Simulation summary

- ring-C6 adsorbed on Ru(10-15), ring-C6: a ring of bare carbon atoms: rev-vdW-DF2 d$_{min}$(C–Ru), adsorbate C to surface Ru 2.11 Å, r$_{max}$(C–C), adsorbate-internal bonds 1.50 Å